Simulation summary

Task: estimate the r2SCAN+rVV10 result for Mg3W3Si4O10S6F2 [Cm].
Answer: shear modulus 40 GPa and E 101 GPa

Q: What does r²SCAN give for Re7Mn2Cu [P-6m2]?
A: The shear modulus is 117 GPa and the E is 303 GPa.

Task: estimate the r2SCAN+rVV10 result for rhombohedral AgBiSe2 [R-3m].
Answer: shear modulus 22 GPa and E 60 GPa

Task: estimate the r²SCAN result for Ir8Pt8BeSi7 [F-43m].
Answer: shear modulus 89 GPa and E 240 GPa

Q: What does r²SCAN give for Cs4Mg3Br4Cl6 [I4/mmm]?
A: The shear modulus is 12 GPa and the E is 30 GPa.

Q: What does r²SCAN give for Mn16Ge3SbTe8 [Cm]?
A: The shear modulus is 13 GPa and the E is 32 GPa.

Task: estimate the r²SCAN result for Mg4B2O3 [P-3m1].
Answer: shear modulus 121 GPa and E 290 GPa

Task: estimate the r²SCAN result for AlGe [Pbca].
Answer: shear modulus 50 GPa and E 121 GPa